First-principles data

We ran SevenNet-0 (machine-learned potential) on a (110)-oriented tetragonal Sc4RuZn surface (space group P4/mmm) (9.1 Å film) and found that its E_surf is 0.94 J/m^2. When a (110)-oriented cubic MgLaCuZn surface (space group F-43m) (7.3 Å film) is calculated with GGA-PBEsol, the E_surf is 1.04 J/m^2.